Simulation summary

Calculations on cubic ZnCr2O4 (zinc chromite) in Fd-3m with r2SCAN+U yield a B/G ratio of 2.53, a longitudinal speed of sound of 7.53 km/s, a S-wave velocity V_S of 3.83 km/s, a v_m of 4.29 km/s, a Debye temp. of 587 K and a lower limit of lattice thermal conductivity of 1.8 W m⁻¹ K⁻¹. Calculations on tetragonal intermetallic Pt7Ga2Sn in I4/mmm with r2SCAN (remark: metallic, and in good metals electrons carry most of the heat) yield a B/G ratio of 3.45, a longitudinal speed of sound of 4.12 km/s, a S-wave velocity V_S of 1.88 km/s, a v_m of 2.12 km/s, a Debye temp. of 249 K and a lower limit of lattice thermal conductivity of 0.68 W m⁻¹ K⁻¹. With r2SCAN, we obtain for trigonal tantalum aluminum boride Ta10Al6B in P-31m (remark: metallic, and in good metals electrons carry most of the heat) a B/G ratio of 1.83, a longitudinal speed of sound of 5.26 km/s, a S-wave velocity V_S of 2.95 km/s, a v_m of 3.29 km/s, a Debye temp. of 386 K and a lower limit of lattice thermal conductivity of 0.97 W m⁻¹ K⁻¹. Calculations on Cs3FeO3 in P21/c with r2SCAN+U yield a B/G ratio of 2.44, a longitudinal speed of sound of 2.93 km/s, a S-wave velocity V_S of 1.51 km/s, a v_m of 1.69 km/s, a Debye temp. of 175 K and a lower limit of lattice thermal conductivity of 0.40 W m⁻¹ K⁻¹. Calculations on orthorhombic GdGaO3 (gadolinium orthogallate) in Pnma with r2SCAN yield a B/G ratio of 2.17, a longitudinal speed of sound of 6.24 km/s, a S-wave velocity V_S of 3.34 km/s, a v_m of 3.73 km/s, a Debye temp. of 495 K and a lower limit of lattice thermal conductivity of 1.4 W m⁻¹ K⁻¹. Calculations on tetragonal GeTe2 (germanium ditelluride) in I-42d with r2SCAN+rVV10 yield a B/G ratio of 1.71, a longitudinal speed of sound of 2.34 km/s, a S-wave velocity V_S of 1.34 km/s, a v_m of 1.49 km/s, a Debye temp. of 137 K and a lower limit of lattice thermal conductivity of 0.27 W m⁻¹ K⁻¹. With r2SCAN, we obtain for trigonal silver palladium oxide AgPd2O3 in P-3m1 a B/G ratio of 3.08, a longitudinal speed of sound of 4.15 km/s, a S-wave velocity V_S of 1.98 km/s, a v_m of 2.22 km/s, a Debye temp. of 279 K and a lower limit of lattice thermal conductivity of 0.80 W m⁻¹ K⁻¹. Calculations on rhombohedral intermetallic Hf4Co3Rh in R-3m with r2SCAN (remark: metallic, and in good metals electrons carry most of the heat) yield a B/G ratio of 2.04, a longitudinal speed of sound of 4.59 km/s, a S-wave velocity V_S of 2.50 km/s, a v_m of 2.79 km/s, a Debye temp. of 327 K and a lower limit of lattice thermal conductivity of 0.83 W m⁻¹ K⁻¹. With r2SCAN, we obtain for monoclinic intermetallic Y3Pt4Al7 in C2/m (remark: metallic, and in good metals electrons carry most of the heat) a B/G ratio of 2.37, a longitudinal speed of sound of 4.88 km/s, a S-wave velocity V_S of 2.53 km/s, a v_m of 2.84 km/s, a Debye temp. of 321 K and a lower limit of lattice thermal conductivity of 0.80 W m⁻¹ K⁻¹. Calculations on monoclinic CrO8S2Sn in C2/m with r2SCAN+U yield a B/G ratio of 3.04, a longitudinal speed of sound of 4.84 km/s, a S-wave velocity V_S of 2.31 km/s, a v_m of 2.60 km/s, a Debye temp. of 325 K and a lower limit of lattice thermal conductivity of 0.93 W m⁻¹ K⁻¹. With r2SCAN, we obtain for orthorhombic intermetallic CaAgAl3 in Cmcm (remark: metallic, and in good metals electrons carry most of the heat) a B/G ratio of 2.10, a longitudinal speed of sound of 5.53 km/s, a S-wave velocity V_S of 2.98 km/s, a v_m of 3.33 km/s, a Debye temp. of 363 K and a lower limit of lattice thermal conductivity of 0.86 W m⁻¹ K⁻¹. Calculations on trigonal lanthanum silver tin silicide La2Ag2SnSi in P3m1 with r2SCAN (remark: metallic, and in good metals electrons carry most of the heat) yield a B/G ratio of 1.86, a longitudinal speed of sound of 4.12 km/s, a S-wave velocity V_S of 2.31 km/s, a v_m of 2.57 km/s, a Debye temp. of 260 K and a lower limit of lattice thermal conductivity of 0.56 W m⁻¹ K⁻¹.